{"compound": "Zn₄Rh₅W", "space_group": "P4/mmm, #123", "method": "DFT (r2SCAN)", "absorption cross section per unit volume of a small sphere in water from 400 to 700 nm [μm²/μm³]": 16, "absorption cross section per unit volume of a small sphere in water from 700 to 1350 nm [μm²/μm³]": 5.5}
{"compound": "GaCuPdLa", "space_group": "R3m, #160", "method": "DFT (r2SCAN)", "absorption cross section per unit volume of a small sphere in water from 400 to 700 nm [μm²/μm³]": 24, "absorption cross section per unit volume of a small sphere in water from 700 to 1350 nm [μm²/μm³]": 5.2}
{"compound": "Zr₉S₂", "space_group": "I4₁/amd, #141", "method": "DFT (r2SCAN)", "absorption cross section per unit volume of a small sphere in water from 400 to 700 nm [μm²/μm³]": 14, "absorption cross section per unit volume of a small sphere in water from 700 to 1350 nm [μm²/μm³]": 4.3}
{"compound": "PtRhMn₆", "space_group": "P4/mmm, #123", "method": "DFT (r2SCAN)", "absorption cross section per unit volume of a small sphere in water from 400 to 700 nm [μm²/μm³]": 12, "absorption cross section per unit volume of a small sphere in water from 700 to 1350 nm [μm²/μm³]": 2.9}
{"compound": "GaFeCu₂", "space_group": "P4/mmm, #123", "method": "DFT (r2SCAN)", "absorption cross section per unit volume of a small sphere in water from 400 to 700 nm [μm²/μm³]": 13, "absorption cross section per unit volume of a small sphere in water from 700 to 1350 nm [μm²/μm³]": 3.4}
{"compound": "Pd₂La₅Ge₅", "space_group": "C2/m, #12", "method": "DFT (r2SCAN)", "absorption cross section per unit volume of a small sphere in water from 400 to 700 nm [μm²/μm³]": 15, "absorption cross section per unit volume of a small sphere in water from 700 to 1350 nm [μm²/μm³]": 5.8}
{"compound": "SnAu₄Ag₂", "space_group": "Cmmm, #65", "method": "DFT (r2SCAN)", "absorption cross section per unit volume of a small sphere in water from 400 to 700 nm [μm²/μm³]": 23, "absorption cross section per unit volume of a small sphere in water from 700 to 1350 nm [μm²/μm³]": 2.6}
{"compound": "AlGa₃Ni₉Mn₃", "space_group": "Pm3̄m, #221", "method": "DFT (r2SCAN)", "absorption cross section per unit volume of a small sphere in water from 400 to 700 nm [μm²/μm³]": 19, "absorption cross section per unit volume of a small sphere in water from 700 to 1350 nm [μm²/μm³]": 8.2}